{"compound": "Aurivillius-phase SrBi2Ta2O9", "space_group": "Cmc2_1", "system": "substitutional Pt on the Ta site", "method": "HSE", "remark": "spin-orbit coupling matters here, and is left out; less sure for a partly filled d or f shell; an unsure finite-size correction; the carriers may be the host's own; a charge may not be stable; the host's gap is unsure", "trap level Et − Ev (5+/4+) [eV]": 0.41, "trap depth Ec − Et (5+/4+) [eV]": 3.35}
{"compound": "GaN", "space_group": "P63mc", "system": "Na on Ga's site at the perfect basal screw dislocation, Burgers vector 1/3⟨11-20⟩, line along ⟨11-20⟩, core structure: shuffle set, in the middle of a six-membered ring, one defect per 12.7 Å of line", "method": "r²SCAN", "dNN(Na) at the dislocation core, q = -2 [Å]": 2.25, "q_Löwdin(Na) at the dislocation core, defect charge q = -2 [e]": 0.82, "distance from the dislocation core center to the most stable site, q = -2 [Å]": 1.3, "Voronoi excess volume, before segregation, of its most favourable core site at charge -2 [%]": 2.1}
{"compound": "sapphire (Al2O3)", "system": "substitutional Si on the Al site, M_tot = 1 μ_B at q = 0, M_tot = 0 μ_B at q = -1, metastable state at q = -1", "method": "DD-r2SCAN", "remark": "one charge is never the lowest (negative U)", "generalized coordinate change ΔQ, charge states 0/-1 [amu^½ Å]": 1.79, "max. atomic displacement, 0/-1 [Å]": 0.18}
{"compound": "GaAs", "system": "substitutional Os on the Ga site, total magnetic moment 1 μB for q = 0 and 2 μB for q = -1", "method": "DD-r2SCAN", "remark": "the spin is unsure; such values missed their lab check", "structural relaxation energy of the q = 0 state from the atomic positions of the q = -1 state [eV]": 0.15, "Huang–Rhys S of the final charge state 0 after a vertical transition at the geometry of charge state -1": 10, "effective harmonic phonon energy of the q = 0 potential energy curve in the 0/-1 configuration coordinate diagram [meV]": 13, "structural relaxation energy of the q = -1 state from the atomic positions of the q = 0 state [eV]": 0.14, "Huang–Rhys S of the final charge state -1 after a vertical transition at the geometry of charge state 0": 10, "effective harmonic phonon energy of the q = -1 potential energy curve in the 0/-1 configuration coordinate diagram [meV]": 13}